Calculated properties

r²SCAN+rVV10 run on fcc Ag(111) on phase III KNO3(11-20) finished: shortest interatomic distance across the interface = 2.68 Å, potential step due to the interface dipole = 0.789 eV